- ordered In$_{0.5}$Ga$_{0.5}$N (Pmn2$_{1}$): GFN1-xTB (tight binding) elastic Debye temperature 343.2 K